First-principles data

gaseous BHCl2, name: dichloroborane / binary-encounter-Bethe (BEB) theory on Hartree-Fock orbitals with an ωB97M-V threshold (remark: not checked against measurements) / 12 eV total electron ionisation (EI) cross-section 0.0220 Å² / 15 eV total electron ionisation (EI) cross-section 0.853 Å² / 20 eV total electron ionisation (EI) cross-section 2.80 Å² / 30 eV total electron ionisation (EI) cross-section 5.59 Å² / 50 eV total electron ionisation (EI) cross-section 7.81 Å² / 70 eV total electron ionisation (EI) cross-section 8.21 Å²
gaseous NHCl, name: chlorohydridonitrogen / binary-encounter-Bethe (BEB) theory on Hartree-Fock orbitals with an ωB97M-V threshold (remark: not checked against measurements) / 12 eV total electron ionisation (EI) cross-section 0.0677 Å² / 15 eV total electron ionisation (EI) cross-section 0.538 Å² / 20 eV total electron ionisation (EI) cross-section 1.61 Å² / 30 eV total electron ionisation (EI) cross-section 3.25 Å² / 50 eV total electron ionisation (EI) cross-section 4.70 Å² / 70 eV total electron ionisation (EI) cross-section 5.06 Å²
gaseous SiCl3(OMe), name: trichloro(methoxy)silane / binary-encounter-Bethe (BEB) theory on Hartree-Fock orbitals with an ωB97M-V threshold (remark: not checked against measurements) / 12 eV total electron ionisation (EI) cross-section 0.0672 Å² / 15 eV total electron ionisation (EI) cross-section 1.13 Å² / 20 eV total electron ionisation (EI) cross-section 4.43 Å² / 30 eV total electron ionisation (EI) cross-section 9.50 Å² / 50 eV total electron ionisation (EI) cross-section 13.9 Å² / 70 eV total electron ionisation (EI) cross-section 15.0 Å²
gaseous CoOCl2, name: dichlorooxocobalt / binary-encounter-Bethe (BEB) theory on Hartree-Fock orbitals with an ωB97M-V threshold (remark: not checked against measurements; Hartree-Fock's electronic state may differ from DFT's) / 12 eV total electron ionisation (EI) cross-section 0.0342 Å² / 15 eV total electron ionisation (EI) cross-section 0.747 Å² / 20 eV total electron ionisation (EI) cross-section 2.86 Å² / 30 eV total electron ionisation (EI) cross-section 5.86 Å² / 50 eV total electron ionisation (EI) cross-section 8.59 Å² / 70 eV total electron ionisation (EI) cross-section 9.33 Å²
gaseous ZrCl3Br, name: bromotrichlorozirconium / binary-encounter-Bethe (BEB) theory on Hartree-Fock orbitals with an ωB97M-V threshold (remark: not checked against measurements; Hartree-Fock's electronic state may differ from DFT's) / 12 eV total electron ionisation (EI) cross-section 0.196 Å² / 15 eV total electron ionisation (EI) cross-section 1.76 Å² / 20 eV total electron ionisation (EI) cross-section 6.09 Å² / 30 eV total electron ionisation (EI) cross-section 11.3 Å² / 50 eV total electron ionisation (EI) cross-section 15.4 Å² / 70 eV total electron ionisation (EI) cross-section 16.1 Å²
gaseous ScCl3(C2H4), name: trichloro(ethylene)scandium / binary-encounter-Bethe (BEB) theory on Hartree-Fock orbitals with an ωB97M-V threshold (remark: not checked against measurements; Hartree-Fock's electronic state may differ from DFT's) / 12 eV total electron ionisation (EI) cross-section 0.0989 Å² / 15 eV total electron ionisation (EI) cross-section 2.02 Å² / 20 eV total electron ionisation (EI) cross-section 6.13 Å² / 30 eV total electron ionisation (EI) cross-section 11.6 Å² / 50 eV total electron ionisation (EI) cross-section 16.0 Å² / 70 eV total electron ionisation (EI) cross-section 16.9 Å²
gaseous PbCl2, name: lead dichloride / binary-encounter-Bethe (BEB) theory on Hartree-Fock orbitals with an ωB97M-V threshold (remark: not checked against measurements; too low, as an outer core shell is left out) / 12 eV total electron ionisation (EI) cross-section 0.286 Å² / 15 eV total electron ionisation (EI) cross-section 2.04 Å² / 20 eV total electron ionisation (EI) cross-section 4.78 Å² / 30 eV total electron ionisation (EI) cross-section 8.08 Å² / 50 eV total electron ionisation (EI) cross-section 10.3 Å² / 70 eV total electron ionisation (EI) cross-section 10.5 Å²
gaseous BH2(OtBu), name: (tert-butoxy)borane / binary-encounter-Bethe (BEB) theory on Hartree-Fock orbitals with an ωB97M-V threshold (remark: not checked against measurements) / 12 eV total electron ionisation (EI) cross-section 0.162 Å² / 15 eV total electron ionisation (EI) cross-section 0.940 Å² / 20 eV total electron ionisation (EI) cross-section 3.83 Å² / 30 eV total electron ionisation (EI) cross-section 8.59 Å² / 50 eV total electron ionisation (EI) cross-section 12.8 Å² / 70 eV total electron ionisation (EI) cross-section 13.9 Å²
gaseous NMe, name: methylnitrogen / binary-encounter-Bethe (BEB) theory on Hartree-Fock orbitals with an ωB97M-V threshold (remark: not checked against measurements) / 12 eV total electron ionisation (EI) cross-section 0.0936 Å² / 15 eV total electron ionisation (EI) cross-section 0.413 Å² / 20 eV total electron ionisation (EI) cross-section 1.28 Å² / 30 eV total electron ionisation (EI) cross-section 2.78 Å² / 50 eV total electron ionisation (EI) cross-section 4.15 Å² / 70 eV total electron ionisation (EI) cross-section 4.51 Å²
gaseous Ca(O2CH)2, name: bis(formato)calcium / binary-encounter-Bethe (BEB) theory on Hartree-Fock orbitals with an ωB97M-V threshold (remark: not checked against measurements) / 12 eV total electron ionisation (EI) cross-section 0.128 Å² / 15 eV total electron ionisation (EI) cross-section 0.935 Å² / 20 eV total electron ionisation (EI) cross-section 2.81 Å² / 30 eV total electron ionisation (EI) cross-section 6.31 Å² / 50 eV total electron ionisation (EI) cross-section 9.72 Å² / 70 eV total electron ionisation (EI) cross-section 10.9 Å²
gaseous CoCl2(NH2), name: amidodichlorocobalt / binary-encounter-Bethe (BEB) theory on Hartree-Fock orbitals with an ωB97M-V threshold (remark: not checked against measurements; Hartree-Fock's electronic state may differ from DFT's) / 12 eV total electron ionisation (EI) cross-section 0.108 Å² / 15 eV total electron ionisation (EI) cross-section 1.18 Å² / 20 eV total electron ionisation (EI) cross-section 3.74 Å² / 30 eV total electron ionisation (EI) cross-section 7.24 Å² / 50 eV total electron ionisation (EI) cross-section 10.3 Å² / 70 eV total electron ionisation (EI) cross-section 11.0 Å²
gaseous Si(OMe)3(OEt), name: ethoxytrimethoxysilane / binary-encounter-Bethe (BEB) theory on Hartree-Fock orbitals with an ωB97M-V threshold (remark: not checked against measurements) / 12 eV total electron ionisation (EI) cross-section 0.150 Å² / 15 eV total electron ionisation (EI) cross-section 1.40 Å² / 20 eV total electron ionisation (EI) cross-section 5.25 Å² / 30 eV total electron ionisation (EI) cross-section 12.3 Å² / 50 eV total electron ionisation (EI) cross-section 19.0 Å² / 70 eV total electron ionisation (EI) cross-section 21.0 Å²
gaseous Si(tBu)Cl3, name: (tert-butyl)trichlorosilane / binary-encounter-Bethe (BEB) theory on Hartree-Fock orbitals with an ωB97M-V threshold (remark: not checked against measurements) / 12 eV total electron ionisation (EI) cross-section 0.201 Å² / 15 eV total electron ionisation (EI) cross-section 1.76 Å² / 20 eV total electron ionisation (EI) cross-section 6.74 Å² / 30 eV total electron ionisation (EI) cross-section 14.1 Å² / 50 eV total electron ionisation (EI) cross-section 20.3 Å² / 70 eV total electron ionisation (EI) cross-section 21.5 Å²
gaseous InF2Br, name: bromodifluoroindium / binary-encounter-Bethe (BEB) theory on Hartree-Fock orbitals with an ωB97M-V threshold (remark: not checked against measurements) / 12 eV total electron ionisation (EI) cross-section 0.0845 Å² / 15 eV total electron ionisation (EI) cross-section 0.883 Å² / 20 eV total electron ionisation (EI) cross-section 2.58 Å² / 30 eV total electron ionisation (EI) cross-section 5.16 Å² / 50 eV total electron ionisation (EI) cross-section 7.73 Å² / 70 eV total electron ionisation (EI) cross-section 8.58 Å²
gaseous GaBr2I, name: dibromoiodogallium / binary-encounter-Bethe (BEB) theory on Hartree-Fock orbitals with an ωB97M-V threshold (remark: not checked against measurements) / 12 eV total electron ionisation (EI) cross-section 0.674 Å² / 15 eV total electron ionisation (EI) cross-section 3.31 Å² / 20 eV total electron ionisation (EI) cross-section 7.34 Å² / 30 eV total electron ionisation (EI) cross-section 11.9 Å² / 50 eV total electron ionisation (EI) cross-section 14.8 Å² / 70 eV total electron ionisation (EI) cross-section 15.0 Å²
gaseous NbO2Br, name: bromodioxoniobium / binary-encounter-Bethe (BEB) theory on Hartree-Fock orbitals with an ωB97M-V threshold (remark: not checked against measurements; Hartree-Fock's electronic state may differ from DFT's) / 12 eV total electron ionisation (EI) cross-section 0.126 Å² / 15 eV total electron ionisation (EI) cross-section 1.18 Å² / 20 eV total electron ionisation (EI) cross-section 3.58 Å² / 30 eV total electron ionisation (EI) cross-section 6.73 Å² / 50 eV total electron ionisation (EI) cross-section 9.33 Å² / 70 eV total electron ionisation (EI) cross-section 10.0 Å²
gaseous GeH2(OMe)2, name: dimethoxygermane / binary-encounter-Bethe (BEB) theory on Hartree-Fock orbitals with an ωB97M-V threshold (remark: not checked against measurements) / 12 eV total electron ionisation (EI) cross-section 0.322 Å² / 15 eV total electron ionisation (EI) cross-section 1.29 Å² / 20 eV total electron ionisation (EI) cross-section 3.70 Å² / 30 eV total electron ionisation (EI) cross-section 7.77 Å² / 50 eV total electron ionisation (EI) cross-section 11.4 Å² / 70 eV total electron ionisation (EI) cross-section 12.3 Å²
gaseous GeMe2Br2, name: dibromodimethylgermane / binary-encounter-Bethe (BEB) theory on Hartree-Fock orbitals with an ωB97M-V threshold (remark: not checked against measurements) / 12 eV total electron ionisation (EI) cross-section 0.768 Å² / 15 eV total electron ionisation (EI) cross-section 3.01 Å² / 20 eV total electron ionisation (EI) cross-section 7.12 Å² / 30 eV total electron ionisation (EI) cross-section 12.5 Å² / 50 eV total electron ionisation (EI) cross-section 16.4 Å² / 70 eV total electron ionisation (EI) cross-section 16.8 Å²
gaseous CF3CH2, name: 2,2,2-trifluoroethyl radical / binary-encounter-Bethe (BEB) theory on Hartree-Fock orbitals with an ωB97M-V threshold (remark: not checked against measurements) / 12 eV total electron ionisation (EI) cross-section 0.0709 Å² / 15 eV total electron ionisation (EI) cross-section 0.225 Å² / 20 eV total electron ionisation (EI) cross-section 0.782 Å² / 30 eV total electron ionisation (EI) cross-section 2.69 Å² / 50 eV total electron ionisation (EI) cross-section 4.99 Å² / 70 eV total electron ionisation (EI) cross-section 5.97 Å²
gaseous Al(CF3)Cl2, name: dichloro(trifluoromethyl)aluminium / binary-encounter-Bethe (BEB) theory on Hartree-Fock orbitals with an ωB97M-V threshold (remark: not checked against measurements) / 12 eV total electron ionisation (EI) cross-section 0.0132 Å² / 15 eV total electron ionisation (EI) cross-section 0.610 Å² / 20 eV total electron ionisation (EI) cross-section 2.82 Å² / 30 eV total electron ionisation (EI) cross-section 6.70 Å² / 50 eV total electron ionisation (EI) cross-section 10.5 Å² / 70 eV total electron ionisation (EI) cross-section 11.7 Å²
gaseous GaOBr, name: bromooxogallium / binary-encounter-Bethe (BEB) theory on Hartree-Fock orbitals with an ωB97M-V threshold (remark: not checked against measurements) / 12 eV total electron ionisation (EI) cross-section 0.356 Å² / 15 eV total electron ionisation (EI) cross-section 1.37 Å² / 20 eV total electron ionisation (EI) cross-section 3.31 Å² / 30 eV total electron ionisation (EI) cross-section 5.73 Å² / 50 eV total electron ionisation (EI) cross-section 7.69 Å² / 70 eV total electron ionisation (EI) cross-section 8.14 Å²
gaseous WFCl5, name: pentachlorofluorotungsten / binary-encounter-Bethe (BEB) theory on Hartree-Fock orbitals with an ωB97M-V threshold (remark: not checked against measurements; Hartree-Fock's electronic state may differ from DFT's) / 12 eV total electron ionisation (EI) cross-section 0.0655 Å² / 15 eV total electron ionisation (EI) cross-section 1.34 Å² / 20 eV total electron ionisation (EI) cross-section 5.47 Å² / 30 eV total electron ionisation (EI) cross-section 11.8 Å² / 50 eV total electron ionisation (EI) cross-section 17.2 Å² / 70 eV total electron ionisation (EI) cross-section 18.5 Å²
gaseous WSCl4, name: tetrachlorosulfidotungsten / binary-encounter-Bethe (BEB) theory on Hartree-Fock orbitals with an ωB97M-V threshold (remark: not checked against measurements; Hartree-Fock's electronic state may differ from DFT's) / 12 eV total electron ionisation (EI) cross-section 0.314 Å² / 15 eV total electron ionisation (EI) cross-section 2.12 Å² / 20 eV total electron ionisation (EI) cross-section 6.89 Å² / 30 eV total electron ionisation (EI) cross-section 13.1 Å² / 50 eV total electron ionisation (EI) cross-section 18.1 Å² / 70 eV total electron ionisation (EI) cross-section 19.0 Å²
gaseous Bi(OH)3, name: trihydroxobismuth / binary-encounter-Bethe (BEB) theory on Hartree-Fock orbitals with an ωB97M-V threshold (remark: not checked against measurements) / 12 eV total electron ionisation (EI) cross-section 0.147 Å² / 15 eV total electron ionisation (EI) cross-section 0.789 Å² / 20 eV total electron ionisation (EI) cross-section 2.55 Å² / 30 eV total electron ionisation (EI) cross-section 5.41 Å² / 50 eV total electron ionisation (EI) cross-section 8.04 Å² / 70 eV total electron ionisation (EI) cross-section 8.86 Å²
gaseous SiCl4, name: silicon tetrachloride / binary-encounter-Bethe (BEB) theory on Hartree-Fock orbitals with an ωB97M-V threshold (remark: not checked against measurements) / 12 eV total electron ionisation (EI) cross-section 0.0231 Å² / 15 eV total electron ionisation (EI) cross-section 1.28 Å² / 20 eV total electron ionisation (EI) cross-section 4.74 Å² / 30 eV total electron ionisation (EI) cross-section 9.61 Å² / 50 eV total electron ionisation (EI) cross-section 13.6 Å² / 70 eV total electron ionisation (EI) cross-section 14.3 Å²
gaseous CF3CH=CF2, name: 1,1,3,3,3-pentafluoropropene / binary-encounter-Bethe (BEB) theory on Hartree-Fock orbitals with an ωB97M-V threshold (remark: not checked against measurements) / 12 eV total electron ionisation (EI) cross-section 0.0752 Å² / 15 eV total electron ionisation (EI) cross-section 0.336 Å² / 20 eV total electron ionisation (EI) cross-section 0.963 Å² / 30 eV total electron ionisation (EI) cross-section 3.49 Å² / 50 eV total electron ionisation (EI) cross-section 6.77 Å² / 70 eV total electron ionisation (EI) cross-section 8.26 Å²
gaseous CoO(OH), name: hydroxooxocobalt / binary-encounter-Bethe (BEB) theory on Hartree-Fock orbitals with an ωB97M-V threshold (remark: not checked against measurements; its ionization threshold is unsure; Hartree-Fock's electronic state may differ from DFT's) / 12 eV total electron ionisation (EI) cross-section 0.0415 Å² / 15 eV total electron ionisation (EI) cross-section 0.417 Å² / 20 eV total electron ionisation (EI) cross-section 1.44 Å² / 30 eV total electron ionisation (EI) cross-section 3.15 Å² / 50 eV total electron ionisation (EI) cross-section 4.92 Å² / 70 eV total electron ionisation (EI) cross-section 5.62 Å²
gaseous CoCl(OH), name: chloro(hydroxo)cobalt / binary-encounter-Bethe (BEB) theory on Hartree-Fock orbitals with an ωB97M-V threshold (remark: not checked against measurements; Hartree-Fock's electronic state may differ from DFT's) / 12 eV total electron ionisation (EI) cross-section 0.279 Å² / 15 eV total electron ionisation (EI) cross-section 1.19 Å² / 20 eV total electron ionisation (EI) cross-section 2.87 Å² / 30 eV total electron ionisation (EI) cross-section 5.22 Å² / 50 eV total electron ionisation (EI) cross-section 7.33 Å² / 70 eV total electron ionisation (EI) cross-section 7.93 Å²
gaseous AlH2(OH), name: dihydrido(hydroxo)aluminium / binary-encounter-Bethe (BEB) theory on Hartree-Fock orbitals with an ωB97M-V threshold (remark: not checked against measurements) / 12 eV total electron ionisation (EI) cross-section 0.126 Å² / 15 eV total electron ionisation (EI) cross-section 0.713 Å² / 20 eV total electron ionisation (EI) cross-section 2.04 Å² / 30 eV total electron ionisation (EI) cross-section 3.82 Å² / 50 eV total electron ionisation (EI) cross-section 5.13 Å² / 70 eV total electron ionisation (EI) cross-section 5.38 Å²
gaseous Zr(OH)4, name: tetrahydroxozirconium / binary-encounter-Bethe (BEB) theory on Hartree-Fock orbitals with an ωB97M-V threshold (remark: not checked against measurements; Hartree-Fock's electronic state may differ from DFT's) / 12 eV total electron ionisation (EI) cross-section 0.193 Å² / 15 eV total electron ionisation (EI) cross-section 1.13 Å² / 20 eV total electron ionisation (EI) cross-section 3.30 Å² / 30 eV total electron ionisation (EI) cross-section 6.74 Å² / 50 eV total electron ionisation (EI) cross-section 9.98 Å² / 70 eV total electron ionisation (EI) cross-section 11.2 Å²